DFT results

compound, space group, case, method, remark, E_vac − EF [eV], experimental value
B2 YIr(110) surface, -, thickness t = 4.8 Å, DFT-LDA, -, 3.34, -
BiSb₃Te₆, -, "Te-site I (site 5 of 6) in a sheet, 1 out of 12", DFT (PBEsol), doubtful, 4.29, -
tetragonal SrCuNiAs₂(100) surface, I-4m2, thickness t = 6.2 Å, DFT (PBEsol), -, 3.75, -
monoclinic NbMo(100) surface, P2/m, thickness t = 9.3 Å, DFT (PBEsol), -, 3.81, -
1T-titanium diselenide, -, "atomically thin sheet, 3-layer", DFT-LDA, -, 5.58, -
orthorhombic PtSi, Pnma, "(010) surface, 3.6 Å film", DFT (PBEsol), -, 5.06, PtSi (Pnma): work function 5.4 eV (approximate mid-value of reported values)
hexagonal Ta₅NbN₆(10-10) surface, P-62m, thickness t = 4.5 Å, DFT (PBEsol), -, 4.60, -
rock salt tin selenide(110) surface, Fm-3m, thickness t = 10.5 Å, DFT (PBE), -, 4.09, SnSe (Pnma): work function 3.9 eV
rhombohedral MgAl(11-20) surface, R-3m, thickness t = 9.2 Å, PBE+rVV10L, -, 3.60, -
Ta, -, "(111) film, about 10 Å thick", DFT (PBE), -, 3.84, -
B2 MgLa, Pm-3m, "(110) surface, 16.8 Å film", r2SCAN meta-GGA, -, 3.22, -
tetragonal Hf₄N₃(100) surface, I4/mmm, thickness t = 4.5 Å, r2SCAN meta-GGA, -, 2.62, -
orthorhombic AgCu₂Sn(100) surface, Pmn2₁, thickness t = 6.7 Å, DFT (PBEsol), -, 4.64, -
beta-tin nitride(0001) surface, -, thickness t = 8.7 Å, DFT (PBE), -, 5.72, -
tetragonal IrCu(110) surface, P4/mmm, thickness t = 7.5 Å, DFT (PBE), -, 5.21, -
monoclinic Nb₂WMo₂(100) surface, C2/m, thickness t = 13.0 Å, DFT (PBEsol), -, 3.76, -